Computed values

Task: estimate the HISS + transition-state theory with r²SCAN prefactors result for vacant O site in amorphous InGaZnO<sub>4</sub> (168-atom sample no. 2) (remark: a learned potential made the glass; not checked against measurements).
Answer: activation energy for defect diffusion (charge +2, 100–400 °C) 1.46 eV and log10 of the pre-exponential factor of the diffusion coefficient in cm²/s, q = +2, from 100 to 400 °C -1.4

Q: What does r²SCAN+rVV10 give for SiMe3(NEt2) adsorbed on α-cristobalite SiO2(101) with 4.9 single silanols per nm² (coverage 0.61 per nm², intact)?
A: The deformation energy of the surface is 0.23 eV, the adsorbate contribution to the deformation energy is 0.10 eV, the adsorbate-slab interaction energy, excluding deformation energies is -1.35 eV and the non-local dispersion part of the adsorption energy is -0.46 eV.